DFT results

A Zn atom (bonded to 4 O; 3.30 Å from the defect) at an O vacancy holding one H (charge +1; as H on metal; the missing O was bonded to 2 Ga and 1 Zn; nearest metals Ga at 1.6 Å, Ga at 2.0 Å, Zn at 2.5 Å, Zn at 3.1 Å and Zn at 3.3 Å) in amorphous Ga-Zn oxide (Ga:Zn = 1:1) was studied in r2SCAN (remark: such values missed their lab check; a learned potential made the glass), where its ⁶⁷Zn quadrupolar coupling constant C_Q equals -29.6 MHz and its electric-field-gradient (EFG) asymmetry η equals 0.42.